Simulation summary

compound  space group  functional  remark  formation enthalpy [eV per atom]
TaSiC2  P3m1  LAK  doubtful: it includes the strain energy of another functional's geometry  -0.1
trigonal PbCd2S2Se  P3m1  MACE-MPA-0 (machine-learned potential)  -  -0.5
Be6Mn2FeNi20  Fm-3m  DFT (PBE)  -  -0.1
monoclinic PtIrGeSi  Pm  DFT (r2SCAN)  doubtful: it includes the strain energy of another functional's geometry  -0.6
trigonal ZrSiC2  P3m1  rSCAN  doubtful: it includes the strain energy of another functional's geometry  -0.2
cubic AgCo3  Pm-3m  DFT (r2SCAN)  doubtful: it includes the strain energy of another functional's geometry  0.3
NaCuH2Te2  Pccm  WC  -  0.0
hexagonal CsBa2AsBr2  P-6m2  PET-OMAD-S+D3(BJ) (machine-learned potential)  -  -1.7